First-principles data

We ran PBEsol on r²SCAN geometries on Au interstitial in a-Al2O3 (energetically preferred site of each cell, arithmetic mean over cells) (remark: not checked against measurements; a learned potential made the glass) and found that its (3+/1+) level relative to the valence band maximum is 0.05 eV and its (1+/1-) level relative to the valence band maximum is 1.98 eV. We ran DD-r²SCAN on Ti on Si's site next to interstitial H in 4H-SiC (P63mc) (on the quasi-cubic site of Si, net spin 1 μB at charge 0 and 0 μB at charge -1, in a metastable form at charge 0) (remark: one charge is never the lowest (negative U)) and found that its (0/1-) level relative to the valence band maximum is 0.85 eV and its (0/1-) level's depth below the conduction band minimum is 2.65 eV. We ran DD-r²SCAN on an interstitial O atom paired with a substitutional Se dopant in Si (ground-state configuration in each charge state) and found that its (1+/0) level relative to the valence band maximum is 0.88 eV, its pressure coefficient of the (+1/0) transition level relative to the valence band maximum is -10 meV/GPa and its pressure derivative of the (+1/0) level depth below the conduction-band minimum is -7 meV/GPa. When a S-for-F substitution in α-AlF3 (#167) is calculated with r²SCAN with HSE06 band edges (remark: an unsure finite-size correction; the host's gap may be too narrow; this method missed its lab check), the (3+/1+) level relative to the valence band maximum is 2.85 eV and the (3+/1+) level's depth below the conduction band minimum is 7.66 eV. We ran r²SCAN on a Ti-for-Si substitution paired with a Mg-for-Si substitution in β-Si3N4 (ground-state configuration in each charge state) (remark: not checked against measurements) and found that its (1-/2-) level relative to the valence band maximum is 0.83 eV, its pressure coefficient of the (-1/-2) transition level relative to the valence band maximum is 1 meV/GPa and its pressure derivative of the (-1/-2) level depth below the conduction-band minimum is 13 meV/GPa. We ran r²SCAN+rVV10 with HSE06 band edges on a C-for-Al substitution in ordered Ga0.5Al0.5Sb (#115) (atomically ordered alloy) (remark: spin-orbit coupling matters here, and is left out; this method missed its lab check) and found that its (1+/0) level relative to the valence band maximum is 0.67 eV and its (1+/0) level's depth below the conduction band minimum is 0.42 eV. We ran r²SCAN+rVV10 on Ni_P in single-layer phosphorene without substrate (remark: such values missed their lab check) and found that its (0/1-) level relative to the valence band maximum is 0.63 eV, its (0/1-) level's depth below the conduction band minimum is 0.40 eV and its vacuum-aligned ε(0/-1) is -4.57 eV. We ran DD-RSH-CAM on a C-for-Sb substitution in orthorhombic Sb2Se3 (#62) (Wyckoff 4c, CN = 5 (Se), d_avg = 2.84 Å) (remark: a charge may not be stable; this method missed its lab check) and found that its (0/1-) level relative to the valence band maximum is 1.26 eV and its (0/1-) level's depth below the conduction band minimum is 0.11 eV. We ran HSE on interstitial Pt in 1T-HfS2 (P-3m1) (remark: a lower state may be missing; not converged with the cell's size; spin-orbit coupling matters here, and is left out; less sure for a partly filled d or f shell; this method missed its lab check) and found that its (3+/2+) level relative to the valence band maximum is 0.44 eV and its (3+/2+) level's depth below the conduction band minimum is 1.42 eV. When a Li-for-Al substitution in ordered In0.25Al0.75P (#215) (atomically ordered alloy) is calculated with HSE (remark: the host's gap may be too narrow), the (2+/0) level relative to the valence band maximum is 0.30 eV, the (2+/0) level's depth below the conduction band minimum is 2.10 eV, the (0/1-) level relative to the valence band maximum is 0.43 eV, the (0/1-) level's depth below the conduction band minimum is 1.97 eV, the (1-/2-) level relative to the valence band maximum is 0.82 eV and the (1-/2-) level's depth below the conduction band minimum is 1.58 eV. When a S-on-Zn antisite in zinc-blende ZnS (spin state with total moment 1 μB for defect charge +1 and 0 μB for defect charge 0) is calculated with r²SCAN (remark: this method missed its lab check), the (1+/0) level relative to the valence band maximum is 0.29 eV and the (1+/0) level's depth below the conduction band minimum is 2.42 eV. We ran HSE on Ca on As's site in monoclinic As2Se3 (P21/c) (on the 4e site with 3 Se neighbours at a mean 2.42 Å) (remark: a charge may not be stable; not checked against measurements) and found that its (3+/1+) level relative to the valence band maximum is 0.11 eV and its (3+/1+) level's depth below the conduction band minimum is 1.93 eV.